Crystal  Symmetry  Theory  Calculated E_gap [eV]
K2SiS3  P-1  hybrid DFT (HSE06)  3.9
HfTiNb6  Cmmm  DFT (r2SCAN)  0.0